Within r2SCAN + Landauer transport, Cu solute at a symmetric Σ11 (113)/[11̄0] tilt boundary in BCC Mo (substituting for Mo, 3.04 solute atoms per nm²) (remark: this method missed its lab check on pure metals' clean boundaries; may not be converged) is found to have a ΔγGB (specific resistance change from the clean GB) of 0.253 fΩ m², a RA product of 1.11 fΩ m², a ⟨R⟩, average electron reflection probability of 57.6 % and a Landauer conductance per unit cross-sectional area of 0.5182 ×10¹⁵ S/m². Mn on the Ti sublattice at the (113) twin in C54 TiSi₂ (2.79 solute atoms per nm², with a the shortest axis and c the longest) was studied in PBEsol + Landauer transport (remark: the same calculation in r2SCAN missed its lab check on pure metals' clean boundaries; what a magnetic solute adds depends strongly on the functional; the functionals differ on the solute's moment; may not be converged; its magnetic state is unsure), where its ΔγGB (specific resistance change from the clean GB) equals 0.46 fΩ m², its RA product equals 2.11 fΩ m², its ⟨R⟩, average electron reflection probability equals 55.9 % and its Landauer conductance per unit cross-sectional area equals 0.2646 ×10¹⁵ S/m². Co solute at the fcc Cu Σ7 (321)[1̄11] STGB (substituting for Cu, 4.18 solute atoms per nm²) was studied in PBEsol + Landauer transport (remark: the same calculation in r2SCAN missed its lab check on pure metals' clean boundaries; the solute hardly binds there; the solute's site lies off the boundary plane; the functionals differ widely on the added resistance; what a magnetic solute adds depends strongly on the functional; may not be converged), where its ΔγGB (specific resistance change from the clean GB) equals 0.32 fΩ m², its RA product equals 0.476 fΩ m², its ⟨R⟩, average electron reflection probability equals 35.3 % and its Landauer conductance per unit cross-sectional area equals 0.7418 ×10¹⁵ S/m². Within LAK + Landauer transport, Cu substituting for Al at the Σ5 (310)[001] symmetric tilt grain boundary in θ-CuAl2 (1.1 solute atoms per nm²) (remark: the same calculation in r2SCAN missed its lab check on pure metals' clean boundaries; may include another fault beside the boundary; may not be converged) is found to have a ΔγGB (specific resistance change from the clean GB) of 0.027 fΩ m², a RA product of 0.551 fΩ m², a ⟨R⟩, average electron reflection probability of 33.4 % and a Landauer conductance per unit cross-sectional area of 0.6057 ×10¹⁵ S/m².